DFT results

HSE06 run on CSc2SiTi in P4/mmm, on the lattice of Sc2TiGaC finished: electronic DOS in a window of about ±0.2 eV centered on the Fermi energy = 0.539 states/eV per atom
PBEsol run on SrZnGa in Imm2 finished: electronic DOS in a window of about ±0.2 eV centered on the Fermi energy = 0.473 states/eV per atom, G_VRH = 30.57 GPa, Hill-averaged Young's modulus = 74.97 GPa, intraband plasma frequency ωp (isotropic average) = 3.488 eV, direction-averaged resistivity scaling figure of merit (ρ0λ) = 21.17 10⁻¹⁶ Ω m², Poisson's ratio from the Hill-averaged bulk and shear moduli = 0.226
HSE12s run on CuZnZr2 in P4/mmm, on the lattice of Zr2AuZn finished: electronic DOS in a window of about ±0.2 eV centered on the Fermi energy = 0.840 states/eV per atom, Fermi velocity averaged over the Fermi surface = 3.514 10⁵ m/s
HSE06 run on CVZr in C2/m, on the lattice of ZrTiC finished: electronic DOS in a window of about ±0.2 eV centered on the Fermi energy = 0.473 states/eV per atom
HSE06 run on LaIr3Cu2 in P6/mmm finished: electronic DOS in a window of about ±0.2 eV centered on the Fermi energy = 0.533 states/eV per atom
MS-B86bl run on ZrMoNiSi3 in Amm2 finished: electronic DOS in a window of about ±0.2 eV centered on the Fermi energy = 0.423 states/eV per atom
HSE06 run on ordered W0.5Mo0.5Ni in Pm finished: electronic DOS in a window of about ±0.2 eV centered on the Fermi energy = 0.663 states/eV per atom
WC run on AgIr7 in P4/mmm, -0.5% biaxial strain in the (110) plane finished: electronic DOS in a window of about ±0.2 eV centered on the Fermi energy = 0.871 states/eV per atom
LDA run on ReSSe3Ti in P3m1 finished: electronic DOS in a window of about ±0.2 eV centered on the Fermi energy = 0.837 states/eV per atom, DOS spin polarization near EF = 25.66 %, largest atomic spin magnetic moment = 0.477 μ_B
PBEsol run on AgAu2Cu2 in C2/c, +0.75% biaxial strain in the (001) plane finished: electronic DOS in a window of about ±0.2 eV centered on the Fermi energy = 0.278 states/eV per atom, strain energy Es = 1.056 meV/atom, average in-plane stress (tensile positive) = 1.460 GPa
r²SCAN run on ordered AgZn0.5Cd0.5 in I-4m2, on the lattice of Ag2ZnIn finished: electronic DOS in a window of about ±0.2 eV centered on the Fermi energy = 0.277 states/eV per atom, Fermi velocity averaged over the Fermi surface = 13.48 10⁵ m/s, intraband plasma frequency ωp (isotropic average) = 9.020 eV, in-plane Drude plasma frequency = 9.132 eV, ħω_p,c = 8.791 eV, direction-averaged resistivity scaling figure of merit (ρ0λ) = 8.734 10⁻¹⁶ Ω m²
PBEsol+SOC run on Fe2NiV in R-3m finished: electronic DOS in a window of about ±0.2 eV centered on the Fermi energy = 1.232 states/eV per atom, largest atomic spin magnetic moment = 2.140 μ_B, largest magnitude of the atomic orbital moment μL = 0.080 μ_B
HSE06 run on CaCuRuSi2 in I-4m2 finished: electronic DOS in a window of about ±0.2 eV centered on the Fermi energy = 0.444 states/eV per atom, G_VRH = 66.90 GPa, Hill-averaged Young's modulus = 168.5 GPa, elastic constant C11 = 195.9 GPa, elastic constant C12 = 69.15 GPa, elastic constant C13 = 83.44 GPa
AM05+SOC run on Ge2PbSn in Pmc21, +0.8% biaxial strain in the (001) plane finished: electronic DOS in a window of about ±0.2 eV centered on the Fermi energy = 0.091 states/eV per atom
r2SCAN+rVV10 run on S2V in R3m, -3.6% uniaxial strain along [1-100] finished: electronic DOS in a window of about ±0.2 eV centered on the Fermi energy = 0.180 states/eV per atom, Fermi velocity averaged over the Fermi surface = 1.634 10⁵ m/s, DOS spin polarization near EF = -64.06 %, largest atomic spin magnetic moment = 0.936 μ_B, strain energy Es = 12.18 meV/atom, uniaxial normal stress (compression negative) = -6.141 GPa
HSE06 run on GeSi2Ta6 in P-62m finished: electronic DOS in a window of about ±0.2 eV centered on the Fermi energy = 0.693 states/eV per atom
LDA (VWN) run on Hf3Se4Te2 in P-3m1 finished: electronic DOS in a window of about ±0.2 eV centered on the Fermi energy = 0.210 states/eV per atom
r²SCAN run on AgLa2Rh2 in P2/m, +2.4% biaxial strain in the (001) plane finished: electronic DOS in a window of about ±0.2 eV centered on the Fermi energy = 0.586 states/eV per atom, strain energy Es = 12.11 meV/atom, average in-plane stress (tensile positive) = 2.999 GPa
PBEsol run on Al2AsGa2N3 in P3m1, at 5 GPa finished: electronic DOS in a window of about ±0.2 eV centered on the Fermi energy = 0.166 states/eV per atom
LDA run on Ag4Cu2Ga in I4/mmm finished: electronic DOS in a window of about ±0.2 eV centered on the Fermi energy = 0.282 states/eV per atom
r2SCAN+SOC run on C4InScZr2 in Cmmm finished: electronic DOS in a window of about ±0.2 eV centered on the Fermi energy = 0.528 states/eV per atom
PBEsol run on GaIr2Mg in P4/mmm, -1.5% biaxial strain in the (100) plane finished: electronic DOS in a window of about ±0.2 eV centered on the Fermi energy = 0.288 states/eV per atom, Fermi velocity averaged over the Fermi surface = 8.426 10⁵ m/s, strain energy Es = 8.093 meV/atom, average in-plane stress (tensile positive) = -6.379 GPa
HSE06 run on Ag2SeTe2 in C2/m, +1.2% shear strain between [100] and [010] finished: electronic DOS in a window of about ±0.2 eV centered on the Fermi energy = 0.358 states/eV per atom, strain energy Es = 0.070 meV/atom, shearing stress = 0.076 GPa
PBEsol run on AlTi in Cm finished: electronic DOS in a window of about ±0.2 eV centered on the Fermi energy = 0.535 states/eV per atom, intraband plasma frequency ωp (isotropic average) = 3.124 eV, direction-averaged resistivity scaling figure of merit (ρ0λ) = 18.08 10⁻¹⁶ Ω m²